| Crystal | Space group | Case | Functional | Result |
|---|---|---|---|---|
| Ir2CuGa2 | P4/mbm, tetragonal | 193Ir Mössbauer spectrum | r2SCAN | ΔEQ(Ir) -2.35 mm/s; zz component of the Ir electric-field-gradient tensor in its principal axis system -13.7 ×10²¹ V/m²; Ir-site field-gradient asymmetry parameter 0.84 |
| Sc4IrGa3 | P4/mmm | 193Ir Mössbauer spectrum | r2SCAN | ΔEQ(Ir) -0.99 mm/s; zz component of the Ir electric-field-gradient tensor in its principal axis system -6.41 ×10²¹ V/m²; Ir-site field-gradient asymmetry parameter 0.00 |
| Sc4CoNi2Au | R-3m | 197Au Mössbauer spectrum | r2SCAN | ΔEQ(Au) -0.56 mm/s; zz component of the Au electric-field-gradient tensor in its principal axis system -5.33 ×10²¹ V/m²; Au-site field-gradient asymmetry parameter 0.00 |
| Ca6Au2Sn7 | C2/m, monoclinic | 197Au Mössbauer spectrum | r2SCAN | ΔEQ(Au) -1.58 mm/s; zz component of the Au electric-field-gradient tensor in its principal axis system -14.0 ×10²¹ V/m²; Au-site field-gradient asymmetry parameter 0.62 |
| Ti2AuIn | P4/mmm, tetragonal | 197Au Mössbauer spectrum | r2SCAN | ΔEQ(Au) -2.92 mm/s; zz component of the Au electric-field-gradient tensor in its principal axis system -27.6 ×10²¹ V/m²; Au-site field-gradient asymmetry parameter 0.00 |
| AgIr2F11 | I4/mcm, tetragonal | 193Ir Mössbauer spectrum | r2SCAN | ΔEQ(Ir) 0.12 mm/s; zz component of the Ir electric-field-gradient tensor in its principal axis system 0.74 ×10²¹ V/m²; Ir-site field-gradient asymmetry parameter 0.30 |
| YAlIrO6 | P-31c, trigonal | 193Ir Mössbauer spectrum | r2SCAN | ΔEQ(Ir) 0.81 mm/s; zz component of the Ir electric-field-gradient tensor in its principal axis system 5.24 ×10²¹ V/m²; Ir-site field-gradient asymmetry parameter 0.18 |
| Sc3Ag3Au2 | P-62m, hexagonal | 197Au Mössbauer spectrum | r2SCAN | ΔEQ(Au) 2.16 mm/s; zz component of the Au electric-field-gradient tensor in its principal axis system 20.4 ×10²¹ V/m²; Au-site field-gradient asymmetry parameter 0.00 |